In1 Na1 Pb1 (P4/nmm, No. 129)
functional: DFT-r2SCAN
volume: 30 Å³ per atom